the reaction SiCl2OH* → SiCl2* + OH* on Mo/Si-terminated tetragonal MoSi2(110) was studied in RPBE//rev-vdW-DF2 (remark: not checked against measurements), where its reaction energy at infinite separation of the adsorbed species equals 0.35 eV.

the gas-phase reaction HCOOH → H2O + CO was studied in r2SCAN-D4//PBE0-D3(BJ) (remark: the same calculation in ωB97M-V missed its lab check on main-group barriers), where its ΔH‡_298 (single step) equals 269.2 kJ mol⁻¹.

Within LAK on r2SCAN geometries, an O atom (bonded to 1 In and 2 Ga; to 2 In and 2 Ga without the defect; 2.78 Å from the defect) at an O vacancy holding one H (charge -1; as H on metal; the missing O was bonded to 1 In and 2 Ga; nearest metals In at 1.5 Å, Ga at 1.7 Å, Ga at 2.7 Å, Ga at 3.5 Å and In at 3.7 Å) in In-Ga-O in the amorphous phase (In:Ga at. ratio 1:1) (remark: such values missed their lab check; a learned potential made the glass; metals trap two of the electrons, and in HSE06 such forms are almost never as stable as charge +1) is found to have a ¹⁷O C_Q of 5.76 MHz.

Within GGA-PBEsol, the metal-to-metal interface of fcc Cu(111) with an interfacial N dose of 3 × 10¹⁴ at/cm² (sequence from the lowest layer up, close-packed rows parallel, top and bottom leads aligned) (remark: the same calculation in r2SCAN missed its lab check; an idealized interface) is found to have a work of separation along the weakest cleavage plane of 3.02 J m-2.

The reaction Ru(PhEt)(Et-chd) → Ru(PhEt)* + Et-chd (Ru(PhEt)(Et-chd) = (1-ethyl-1,4-cyclohexadiene)(ethylbenzene)ruthenium) at a full inhibitor layer of acetic acid (bound by AcOH + OH* → C2H3O2* + H2O; 3.4 per nm²), less one molecule per cell, on non-crystalline SiO<sub>2</sub> with 4.1 surface OH groups per square nanometer (1.45 nm² supercell) was studied in HSE06-D3(BJ)//r2SCAN+rVV10 (remark: not checked against measurements; from a constrained structure, not a true saddle; one patch of a glass that a learned potential made; the constraint may raise the top; the slab has a lower form; the true top may be higher), where its transition-state energy relative to the separated reactants equals 1.86 eV and its inhibitor-induced shift in transition-state energy (inhibited minus uninhibited surface, each at its best site) equals 1.50 eV.

An O atom (bonded to 1 In and 2 Zn; to 2 In and 2 Zn without the defect; 2.78 Å from the defect) at an O vacancy (charge +2; the missing O was bonded to 3 In and 2 Zn; nearest metals Zn at 2.2 Å, In at 2.4 Å, In at 2.4 Å, Zn at 2.4 Å and In at 2.6 Å) in In-Zn-O in the amorphous phase (In:Zn at. ratio 1:2) was studied in HSE06 on r2SCAN geometries (remark: such values missed their lab check; a learned potential made the glass), where its ¹⁷O C_Q equals -2.69 MHz.

The point defect Te<sub>O</sub> in m-O<sub>2</sub>Zr (at the O site with 4 Zr neighbors (average distance 2.21 Å), spin moment 1 μB in the +5 charge state and 0 μB in the +4 charge state, with the +4 charge state in a metastable structure) was studied in r²SCAN (remark: it has rearranged away from the named sites; one charge is never the lowest (negative U); an unsure charge correction; the host also self-traps holes; such barriers missed their lab check, and real ones can be far lower), where its ΔE<sub>b</sub> for hole capture, q = +4 (classical, from potential energy curves along the configuration coordinate) equals 0.00 eV and its Marcus barrier for valence-band hole capture by the +4 charge state equals 0.00 eV.

thermal ALD of NiSi2 on Si-terminated NiSi2(111) from Ni(iPr-dad)2, then SiH4, then H2 (doses: 10 Pa for 2 s then 100 Pa for 10 s then 100 Pa for 10 s, with 5 s purges, iPr-dad: 1,4-diisopropyl-1,4-diazabutadiene) was studied in a mean-field microkinetic model on r2SCAN+rVV10//rev-vdW-DF2 (worse than guessing on published processes) (remark: this model missed its lab check; growth from the precursor alone may be false; the model has no sink for the precursor's carbon, so any that stays limits growth; no growth of NiSi2, with solid Si3N4 favoured; that may be false, as this functional puts deposition too far uphill; not yet steady), where its net per-cycle Ni growth at 200 °C equals 0.0094 atoms/nm² and its net per-cycle Si growth at 200 °C equals 0.019 atoms/nm².

Co(CO)3(NO) adsorbed on β-Si3N4(0001) with 6.0 NH2 and 6.0 NH per nm² (coverage 0.67 per nm², intact) was studied in r2SCAN+rVV10, where its deformation energy of the surface equals 0.01 eV, its molecular deformation energy on adsorption equals 0.00 eV, its interaction energy between the distorted adsorbate and distorted surface equals -0.44 eV and its non-local van der Waals contribution to the adsorption energy equals -0.29 eV.

Within r2SCAN on r2SCAN+rVV10 geometries, 2H-MoSe<sub>2</sub> (P63/mmc) with a substitutional Br_Se density of 5.0×10²⁰ cm⁻³ (1.56% of the Se sublattice) (layered bulk, neutral dopants in a periodic supercell, undoped r2SCAN+rVV10 lattice parameters, without SOC) (remark: the same calculation in HSE06 missed its lab check) is found to have an optical effective mass m*<sub>opt</sub> from rigidly filling the undoped host's conduction band with as many electrons of 0.668 m0 and an unscreened plasma energy of the undoped host in the rigid-band approximation at the same electron concentration of 1.02 eV.

ZrPd (Cmcm) (axes a < c < b) was studied in r²SCAN (remark: the lattice has imaginary phonons at 295 K in one or more functionals), where its unit cell dimension a equals 3.370 Å, its length of lattice vector b equals 10.408 Å and its cell length c equals 4.339 Å.

A nearest-neighbor Zn<sub>Al</sub>–V<sub>N</sub> pair in wurtzite AlN (ground-state configuration in each charge state) was studied in DD-r2SCAN (remark: not checked against measurements), where its V<sub>rel</sub> (q = +2, E<sub>F</sub> = VBM) equals 10.0 Å³, its relaxation volume of the defect with charge +2, electron chemical potential at the CBM equals 24.1 Å³, its change in formation energy per unit tensile biaxial strain in the (001) plane for charge state +2 with the Fermi level at the valence band maximum equals -37 meV/%, its strain sensitivity of the defect formation energy under [100] uniaxial tensile stress, signed minimum over orientations (q = +2, Fermi level at VBM) equals -28 meV/% and its max. dE_f/dε over orientations (uniaxial stress ∥ [100], tensile ε > 0, q = +2, E<sub>F</sub> = E<sub>VBM</sub>) equals -6 meV/%.

Within r²SCAN, manganese-doped ZrO<sub>2</sub>, antipolar orthorhombic phase (Pbca), 9.38% of cation sites doped, 4.69% of oxygen sites vacant as compensation (0 GPa, Zr<sub>29</sub>Mn<sub>3</sub>O<sub>61</sub> quasirandom supercell, single configuration) (remark: not checked against measurements; a more distorted form of the stress-free polar phase is lower) is found to have an E − E_Pca2_1 of -11.5 meV per formula unit.

the elementary step cyclo[CCCH<sub>2</sub>CH<sub>2</sub>CHCHCH<sub>2</sub>CH]* → cyclo[CCCH<sub>2</sub>CH<sub>2</sub>CCHCH<sub>2</sub>CH]* + H* on the Ru(0001) surface was studied in rev-vdW-DF2 (remark: not checked against measurements), where its reaction energy at infinite separation of the adsorbed species equals -0.15 eV.

Within r2SCAN-D4/SMD//B3LYP-D4, Si-N bond breaking by HF<sub>2</sub>⁻(aq) in SiCN modeled as a Si(OH)<sub>3</sub>-NHCH<sub>3</sub> cluster (3 additional explicit H₂O, etchant at 1 mol L⁻¹, associative reaction path) (remark: this method missed its lab check; ωB97M-V's Si-N barriers are far below those from measured etch rates) is found to have a largest free energy barrier at 25 °C measured from the reactants or any preceding minimum of 25.1 kJ mol⁻¹ and a log10 of the pseudo-first-order Eyring rate constant per bond in s⁻¹ at 25 °C and 1 mol/L etchant of 8.4.

interstitial H in a stack of monoclinic HfO<sub>2</sub>(010) sandwiched between Mo(110) electrodes (1.2 Å from the outermost atomic plane of the electrode at interface 1, 9.4×10¹³ cm⁻²) was studied in HSE (remark: one site in one model; only its sign was checked against measurements), where its change in electron barrier height, ΔΦ<sub>B</sub>,n (positive = higher EWF) equals 0.00 eV.

the CsCl-type RuAl(110) / Si-terminated fluorite NiSi2(111) junction (listed from the bottom up, strained by up to 1.4%, each crystal's close-packed rows turned from the last one's by 9°) was studied in PBEsol + Landauer transport (remark: the same calculation in r2SCAN missed its lab check on sharp joins of pure metals; an idealized interface), where its specific resistance (resistance × area) equals 2.97 fΩ m², its average reflected fraction of electrons incident from the lower RuAl crystal equals 82.5 %, its mean electron reflection probability, upper NiSi<sub>2</sub> side equals 60.1 % and its specific Landauer conductance (per unit area) equals 0.2399 ×10¹⁵ S/m².

the MnP-type NiSi(010) / 4 atomic planes of bcc Mo(110) / MnP-type NiSi(010) junction (stack listed bottom to top, 3:13:3 surface unit cells, maximum strain 3.3%, twist between close-packed rows of successive crystals 1° then 1°) was studied in r2SCAN + Landauer transport (remark: this method missed its lab check on sharp joins of pure metals; an idealized interface; a lower structure may exist), where its specific resistance (resistance × area) equals 2.83 fΩ m², its mean electron reflectivity equals 62.2 % and its specific Landauer conductance (per unit area) equals 0.2200 ×10¹⁵ S/m².

Within PBE0-D3(BJ)/SMD//B3LYP-D4, hydrolytic cleavage of the silicon–germanium bond of the SiGe model compound SiF<sub>3</sub>-GeH<sub>3</sub> by H2O in an aqueous medium (+3 explicit H2O, pure H2O, associative) (remark: this method missed its lab check; the change with temperature is unreliable; ωB97M-V's barriers for Ge and SiGe are far above those from measured etch rates) is found to have a base-10 logarithm of the per-bond Eyring rate (s⁻¹) in neat water at 80 °C of 0.5 and a base-10 logarithm of the per-bond Eyring rate (s⁻¹) in neat water at 160 °C of 1.4.

Within B3LYP-D4/C-PCM, the aqueous oxidation of the Ge-Si bond of GeH2-Si on an edge of a ten-atom cage cut from silicon and capped with H, as on a (100) face, with Si elsewhere (a cluster model of SiGe) by HO2⁻ (stepwise oxidative pathway, 1 M etchant, 3 added explicit waters) (remark: this method missed its lab check; ωB97M-V's barriers for Ge and SiGe are far above those from measured etch rates) is found to have a Gibbs free energy rise ΔG (25 °C, between the two barrier-defining points of ωB97M-V) of 54.2 kJ mol⁻¹.

NH<sub>2</sub>/GaN(10-10), clean surface (adsorbed without dissociation, 1.01/nm²) was studied in r2SCAN+rVV10, where its deformation energy of the surface equals 1.49 eV, its molecular deformation energy on adsorption equals 0.02 eV, its interaction energy between the distorted adsorbate and distorted surface equals -3.71 eV, its non-local van der Waals contribution to the adsorption energy equals -0.13 eV, its adsorption-induced change in zero-point energy equals 0.21 eV and its highest-frequency harmonic mode of the adsorbate equals 3544 cm^-1.

Within PBE0-D3(BJ), gaseous Cu(hfac)2(SMe2) (hfac: hexafluoroacetylacetonato) is found to have a dipole moment of the molecule, μ of 2.80 D, a highest occupied molecular orbital (HOMO) energy of -7.11 eV, a calculated HOMO–LUMO gap of 3.99 eV, a vibrational zero-point energy of 557.9 kJ mol⁻¹, a standard molar entropy at 298 K of 849 J/(mol K) and a harmonic wavenumber of the strongest infrared band of 1240 cm^-1.

An O atom (bonded to 4 Zn; 3.59 Å from the defect) at interstitial H (charge +1; as a hydroxyl; nearest metals Zn at 2.5 Å, Zn at 2.5 Å, Zn at 2.7 Å, Zn at 2.9 Å and Zn at 3.2 Å) in Ga-Zn-O in the amorphous phase (Ga:Zn at. ratio 1:2) was studied in HSE06 on r2SCAN geometries (remark: such values missed their lab check; a learned potential made the glass; includes a lasting rearrangement of the glass; the sign means little, as η is near 1), where its ¹⁷O C_Q equals 1.62 MHz.

Within r2SCAN+rVV10, GaN in the flat-layer P6_3/mmc-type hexagonal structure (planarity imposed), 50% of cation sites occupied by Sc (film constrained in plane to the (0001) net of the wurtzite phase, equibiaxial strain -1%, alloy modeled by one Ga<sub>24</sub>Sc<sub>24</sub>N<sub>48</sub> SQS) (remark: not checked against measurements) is found to have an a-axis length of 3.349 Å and a cell length c of 4.758 Å.